DFT results

According to RPBE on r²SCAN geometries, Nb diffusion by exchange with a vacancy in PtAl$_2$ (platinum dialuminide) in Fm$\bar{3}$m (on Al's site, paired with a vacancy of Al) (remark: not checked against measurements) has a solute-vacancy binding energy (positive if they attract) of 0.10 eV.

At the RPBE on r²SCAN geometries level, Fe diffusion by exchange with a vacancy in NbSi$_2$ (niobium disilicide) in P6$_2$22 (on Nb's site, paired with a vacancy of Nb) (remark: not checked against measurements) shows a solute-vacancy binding energy (positive if they attract) of 0.28 eV.

According to optB86b-vdW on r²SCAN geometries, Cd diffusion by exchange with a vacancy in RuSi (ruthenium monosilicide) in Pm$\bar{3}$m (on Si's site, paired with a vacancy of Si) (remark: not checked against measurements; may not be converged with the cell's size) has a solute-vacancy binding energy (positive if they attract) of -0.10 eV.

According to r2SCAN meta-GGA, Fe diffusion by exchange with a vacancy in HfN (hafnium(III) nitride) in Fm$\bar{3}$m (on Hf's site, paired with a vacancy of Hf) (remark: not checked against measurements) has a solute-vacancy binding energy (positive if they attract) of -0.01 eV.

At the r2SCAN meta-GGA level, Re migration by the vacancy mechanism in Ru2Al3 in I4/mmm (on Al's site, paired with a vacancy of Al) (remark: not checked against measurements) shows a solute-vacancy binding energy (positive if they attract) of 0.43 eV.

According to r2SCAN meta-GGA, Ti migration by the vacancy mechanism in RuAl in Pm-3m (starting from Ti on Ru's site and a vacancy of Ru, whose lowest pair has Ti moved to Al's site) (remark: not checked against measurements; the host rearranges differently round the pair and the lone vacancy) has a solute-vacancy binding energy (positive if they attract) of 0.59 eV.

At the PBEsol on r²SCAN geometries level, Ti diffusion by exchange with a vacancy in Ni$_2$Si (dinickel silicide) in Pnma (on Ni's site, paired with a vacancy of Ni, axes b < a < c) (remark: not checked against measurements) shows a solute-vacancy binding energy (positive if they attract) of 0.28 eV.

At the PBEsol on r²SCAN geometries level, Au diffusion by exchange with a vacancy in ZrSi$_2$ (zirconium disilicide) in Cmcm (on Zr's site, paired with a vacancy of Zr, axes c < a < b) (remark: not checked against measurements) shows a solute-vacancy binding energy (positive if they attract) of 0.14 eV.

According to RPBE on r²SCAN geometries, Pt diffusion by exchange with a vacancy in NbN (niobium(III) nitride) in P$\bar{6}$m2 (on N's site, paired with a vacancy of N) (remark: not checked against measurements) has a solute-vacancy binding energy (positive if they attract) of 0.80 eV.

According to RPBE on r²SCAN geometries, Sn diffusion by exchange with a vacancy in AlOs in Pm$\bar{3}$m (on Al's site, paired with a vacancy of Al) (remark: not checked against measurements; in the lowest pair an atom of Os has filled the Al vacancy and left its own site empty) has a solute-vacancy binding energy (positive if they attract) of 0.49 eV.

At the RPBE on r²SCAN geometries level, Mn diffusion by exchange with a vacancy in Mo$_3$Si (trimolybdenum silicide) in Pm$\bar{3}$n (on Mo's site, paired with a vacancy of Mo) (remark: not checked against measurements) shows a solute-vacancy binding energy (positive if they attract) of 0.00 eV.

At the r2SCAN meta-GGA level, Rh diffusion by exchange with a vacancy in MoP (molybdenum monophosphide) in P$\bar{6}$m2 (on Mo's site, paired with a vacancy of Mo) (remark: not checked against measurements) shows a solute-vacancy binding energy (positive if they attract) of 0.26 eV.

According to RPBE on r²SCAN geometries, K diffusion by exchange with a vacancy in CoSi$_2$ (cobalt disilicide) in Fm$\bar{3}$m (on Si's site, paired with a vacancy of Si) (remark: not checked against measurements; the host rearranges differently round the pair and the lone vacancy) has a solute-vacancy binding energy (positive if they attract) of 3.61 eV.

At the RPBE on r²SCAN geometries level, Ag diffusion by exchange with a vacancy in V$_2$N (divanadium nitride) in P$\bar{3}$1m (on V's site, paired with a vacancy of V) (remark: not checked against measurements) shows a solute-vacancy binding energy (positive if they attract) of 0.53 eV.

According to RPBE on r²SCAN geometries, Os diffusion by exchange with a vacancy in AlTi$_2$N in P6$_3$/mmc (on Al's site, paired with a vacancy of Al) (remark: not checked against measurements) has a solute-vacancy binding energy (positive if they attract) of 0.05 eV.

At the PBEsol on r²SCAN geometries level, Sc diffusion by exchange with a vacancy in RhAl (rhodium aluminide) in Pm$\bar{3}$m (on Rh's site, paired with a vacancy of Rh) (remark: not checked against measurements; may not be converged with the cell's size) shows a solute-vacancy binding energy (positive if they attract) of 0.28 eV.